Simulation summary

| Compound | Symmetry | System | Functional | Remark | Result |
|---|---|---|---|---|---|
| BaMgZn2Ga2 | P-3m1, #164 | - | r2SCAN meta-GGA | - | density of states N(E) averaged over approximately EF ± 0.4 eV 0.423 states/eV per atom |
| Hf6GeAs2 | P31m, #157 | Ti_Hf (12-fold site), substitution level 1/18 | r2SCAN+D3(BJ) | - | density of states N(E) averaged over approximately EF ± 0.4 eV 0.412 states/eV per atom |
| Ca6Mg2N | Fm-3m, #225 | - | HSEsol | - | density of states N(E) averaged over approximately EF ± 0.4 eV 0.639 states/eV per atom |
| ordered Sr3Al0.5Ga0.5O | Fm-3m, #225 | - | r2SCAN meta-GGA | - | density of states N(E) averaged over approximately EF ± 0.4 eV 0.662 states/eV per atom; Voigt–Reuss–Hill shear modulus 22.48 GPa; Young's modulus (Voigt–Reuss–Hill average) 57.53 GPa; Poisson's ratio (Voigt–Reuss–Hill average) 0.279; longitudinal sound velocity vl (polycrystalline) 4.289 km s⁻¹; vt (polycrystal) 2.373 km s⁻¹ |
| Nb2Co3Cu | R-3m, #166 | Vac_Cu⁰, 24-site supercell | r2SCAN meta-GGA | doubtful: the cells may be in different spin or electronic states, so their differences needn't come from the stated change | density of states N(E) averaged over approximately EF ± 0.4 eV 0.979 states/eV per atom; net spin magnetization integrated over the cell 23.46 μB |
| TaPtCu4 | F-43m, #216 | - | DFT-LDA | doubtful: the average over energy may be far from the value at the Fermi level itself, and can even change the other way | density of states N(E) averaged over approximately EF ± 0.4 eV 0.440 states/eV per atom |
| La2Pd6BSn | C2/m, #12 | La_i⁰, 30-site supercell | r2SCAN meta-GGA | - | density of states N(E) averaged over approximately EF ± 0.4 eV 0.406 states/eV per atom |
| HfSb | P213, #198 | Ti_Hf, substitution level 1/16 | DFT (PBEsol) | - | density of states N(E) averaged over approximately EF ± 0.4 eV 0.424 states/eV per atom |
| IrCo6Pt | P-6m2, #187 | N_i⁰, 24-site supercell | BEEF-vdW | - | density of states N(E) averaged over approximately EF ± 0.4 eV 1.046 states/eV per atom; spin polarisation of the electronic states near the Fermi level -39.58 %; highest spin moment of any atom 1.764 μB |
| Cu3SbS4 | P-43m | - | DFT-LDA | - | density of states N(E) averaged over approximately EF ± 0.4 eV 0.377 states/eV per atom |
| Ti6InGaO2 | Amm2 | - | DFT (PBEsol) | - | density of states N(E) averaged over approximately EF ± 0.4 eV 0.669 states/eV per atom; ΔH_mix relative to Ti3GaO (Cmcm) and Ti3InO (Cmcm) 9.797 meV atom⁻¹ |
| Mg5Ga4Al4 | I4/m | - | BEEF-vdW | - | density of states N(E) averaged over approximately EF ± 0.4 eV 0.368 states/eV per atom |